- SiO2 on Si(001), model 2, Si dangling bond (backed by three Si, a centre of the Pb family) with added F near the interface, 1.3 Å into the Si from interface 2: r²SCAN (remark: one site in one model; the site was built around H, so may be tight; a lower structure may be missing; not checked against measurements) E_b (positive if bound) vs. F_i at a depth of 7.2 Å in Si, at E_F = E_v(Si) 2.49 eV, BE vs. interstitial F at depth 7.2 Å in Si (E_F at Si midgap, positive = bound) 2.87 eV, binding energy E_b vs. F_i located 7.2 Å into the Si (E_F at the Si CBM, positive = bound) 2.49 eV